Simulation summary

## Na₂SrUF₈ in I4̄m2
r²SCAN+U results
atomic volume: 14.5 Å^3/atom

## ScIn₂Se₄ in R3̄m
r²SCAN+rVV10 results
atomic volume: 27.4 Å^3/atom

## SrPt₂Sn₄ in Pnma
DFT (r2SCAN) results
atomic volume: 22.9 Å^3/atom

## K₂ZrTiO₅ in Cmc2₁
DFT (r2SCAN) results
atomic volume: 15.3 Å^3/atom

## UNi4Al in F-43m
DFT (r2SCAN) results
atomic volume: 13.4 Å^3/atom

## C₂₄H₁₈Cl₄Mn₂N₁₂ in P1̄
r²SCAN+rVV10 results
atomic volume: 11.4 Å^3/atom

## AgTiTeO₆ in C2/c
DFT (r2SCAN) results
atomic volume: 12.4 Å^3/atom

## GaSiSe₃ in C2/m
r²SCAN+rVV10 results
atomic volume: 24.4 Å^3/atom

## LaSc₅Ag₄ in P4/mmm
DFT (r2SCAN) results
atomic volume: 22.1 Å^3/atom

## K₂TlRhF₆ in Fm3̄m
DFT (r2SCAN) results
atomic volume: 18.4 Å^3/atom

## Gd2TiO5 in P21/c
DFT (r2SCAN) results
atomic volume: 14.4 Å^3/atom

## YPdPtSn in F4̄3m
DFT (r2SCAN) results
atomic volume: 19.3 Å^3/atom